* amorphous Fe81B12Ni7: r2SCAN meta-GGA (remark: a learned potential made the glass) elastic modulus 135.995 GPa
* V₃Zn [Cmmm]: r2SCAN meta-GGA Young's modulus E 124 GPa, incompressibility K 107 GPa, universal anisotropy index A^U 1.8
* melt-quenched amorphous Ca₄₅Ni₂₂Zr₂₀B₁₃: r2SCAN meta-GGA (remark: a learned potential made the glass; the density missed its lab check) elastic modulus 27.620 GPa, mean coordination by solid-angle shells 11.483, mean bond length by solid-angle shells 3.217 Å
* melt-quenched amorphous Ti₅₅Zr₂₃Si₁₇B₅: r2SCAN meta-GGA (remark: a learned potential made the glass; the density missed its lab check) elastic modulus 99.569 GPa, mean coordination by solid-angle shells 11.857, mean bond length by solid-angle shells 2.91 Å
* melt-quenched amorphous Fe₇₄Si₁₄Zr₁₂: r2SCAN meta-GGA (remark: a learned potential made the glass; the density missed its lab check) elastic modulus 134.686 GPa, mean coordination by solid-angle shells 12.435, mean bond length by solid-angle shells 2.656 Å
* melt-quenched amorphous Zr₅₃Ni₃₀Hf₁₇: r2SCAN meta-GGA (remark: a learned potential made the glass) elastic modulus 54.573 GPa
* Sr3RuO6 [P21/c]: r2SCAN meta-GGA Young's modulus E 118 GPa
* glassy Fe₅₆B₂₂P₂₂: r2SCAN meta-GGA (remark: a learned potential made the glass) elastic modulus 146.664 GPa
* amorphous Fe68P19B13: r2SCAN meta-GGA (remark: a learned potential made the glass) elastic modulus 126.827 GPa
* melt-quenched amorphous Fe₇₆Si₁₃B₁₁: r2SCAN meta-GGA (remark: a learned potential made the glass) elastic modulus 154.907 GPa
* Nb₄As₃ [Cmcm]: r2SCAN meta-GGA Young's modulus E 230 GPa, universal anisotropy index A^U 0.27
* melt-quenched amorphous Zr₆₇Cu₃₃: r2SCAN meta-GGA (remark: a learned potential made the glass) elastic modulus 61.468 GPa
* melt-quenched amorphous Co₈₈Zr₁₂: r2SCAN meta-GGA (remark: a learned potential made the glass; the density missed its lab check) elastic modulus 126.452 GPa, mean coordination by solid-angle shells 12.510, mean bond length by solid-angle shells 2.592 Å
* melt-quenched amorphous Fe₇₅B₁₅Hf₁₀: r2SCAN meta-GGA (remark: a learned potential made the glass; the density missed its lab check) elastic modulus 134.727 GPa, mean coordination by solid-angle shells 12.190, mean bond length by solid-angle shells 2.564 Å
* melt-quenched amorphous Fe₆₅Zr₁₅B₁₁C₉: r2SCAN meta-GGA (remark: a learned potential made the glass; the density missed its lab check) elastic modulus 133.378 GPa, mean coordination by solid-angle shells 11.682, mean bond length by solid-angle shells 2.578 Å
* melt-quenched amorphous Fe₄₄Co₃₀B₂₁C₅: r2SCAN meta-GGA (remark: a learned potential made the glass) elastic modulus 162.857 GPa
* glassy Ni₅₅N₂₀Al₁₄B₁₁: r2SCAN meta-GGA (remark: a learned potential made the glass) elastic modulus 123.786 GPa, average number of nearest neighbors per atom 9.883, avg. bond length 2.400 Å
* melt-quenched amorphous Zr₆₇Ni₂₆Al₇: r2SCAN meta-GGA (remark: a learned potential made the glass) elastic modulus 67.867 GPa
* amorphous W58Al21Zr21: r2SCAN meta-GGA (remark: a learned potential made the glass) elastic modulus 139.613 GPa
* Sc₂Fe [I4/mmm]: r2SCAN meta-GGA Young's modulus E 105 GPa
* melt-quenched amorphous Cu₅₃Ni₃₃Si₁₄: r2SCAN meta-GGA (remark: a learned potential made the glass) elastic modulus 94.676 GPa
* melt-quenched amorphous Cu₅₂Mo₄₈: r2SCAN meta-GGA (remark: a learned potential made the glass) elastic modulus 106.157 GPa
* Zr₂Ru₅Si₃ [Cmc2₁]: r2SCAN meta-GGA Young's modulus E 234 GPa, universal anisotropy index A^U 0.29
* amorphous Fe76P15B9: r2SCAN meta-GGA (remark: a learned potential made the glass) elastic modulus 154.832 GPa